DFT results

Fe₂Pt₇ (P-31m), +1% [0001] uniaxial strain by MS2 → density of states N(E) averaged over approximately EF ± 0.2 eV 0.829 states/eV per atom, degree of spin polarisation around EF -21.80 %, largest local magnetic moment (spin contribution) 3.250 Bohr magnetons
Al₅CoTa (P4/mmm), in the HfCoAl₅ lattice by r²SCAN → density of states N(E) averaged over approximately EF ± 0.2 eV 0.464 states/eV per atom
C₅Mo₃TiW (Amm2) by r²SCAN → density of states N(E) averaged over approximately EF ± 0.2 eV 0.439 states/eV per atom
GeLa₄Mg₃ (P4/mmm) by LDA → density of states N(E) averaged over approximately EF ± 0.2 eV 1.012 states/eV per atom